Computed values

| Crystal | System | Theory | Remark | log10(ν / s⁻¹) of the reaction out of the adsorbed state at 250 °C | log10(k/s⁻¹) from the adsorbed state at 250 °C |
|---|---|---|---|---|---|
| a-Si3N4 with 4.3 NH2/nm² and 4.3 NH/nm² | reaction [C4H8O]* + Mo(CO)6 → [C4H8O]Mo(CO)5* + CO at a full inhibitor layer of butanal (bound by butanal → C4H8O*; 0.9 per nm²), A = 1.16 nm², P = 10 Pa | transition-state theory on r2SCAN+rVV10 | not checked against measurements; a higher saddle may lie on the way; from a constrained structure, not a true saddle; its edge-sharing tetrahedra may be unusually reactive; one patch of a glass that a learned potential made; the slab has a lower form; with estimated vibrations | 12.2 | -11.6 |
| OH-terminated amorphous SiO2 (4.1 OH nm⁻²) | reaction O-[C5H13O2Si]* + Ru(EtCp)(dmpd) → O-Ru(EtCp)* + [C5H13O2Si]dmpd (Ru(EtCp)(dmpd) = (2,4-dimethylpentadienyl)(ethylcyclopentadienyl)ruthenium) at a full inhibitor layer of trimethoxy(propyl)silane (bound by Si(nPr)(OMe)3 + H* → SiC5H13O2* + CH4O; 2.8 per nm²), less one molecule per cell,, A = 1.45 nm², P = 10 Pa | transition-state theory on r2SCAN+rVV10 | not checked against measurements; a higher saddle may lie on the way; from a constrained structure, not a true saddle; one patch of a glass that a learned potential made; the slab has a lower form; with estimated vibrations | 12.6 | -15.6 |
| amorphous HfO2 with 6.7 OH per nm² | reaction O-[C3H9Si]* + Hf(NMe2)4 → O-Hf(NMe2)3* + [C3H9Si]NMe2 (Hf(NMe2)4 = tetrakis(dimethylamido)hafnium) at a full inhibitor layer of hexamethyldisilazane (bound by SiMe3(NHSiMe3) + H* → SiC3H9* + SiC3H11N; 2.5 per nm²), less one molecule per cell,, 1.19 nm² cell, gas at 10 Pa | transition-state theory on r2SCAN+rVV10 | not checked against measurements; from a constrained structure, not a true saddle; one patch of a glass that a learned potential made; other bonds change too; with estimated vibrations | 7.5 | -1.2 |
| clean Cu(111) | reaction Si(nBu)(OH)3 → C4H11O3Si* + H* (by C-H scission; Si(nBu)(OH)3 = butyltrihydroxysilane), A = 0.88 nm², P = 10 Pa | transition-state theory on r2SCAN+rVV10 | this method missed its lab check on sticking probabilities; crowded by its periodic images; with estimated vibrations | 12.4 | 0.2 |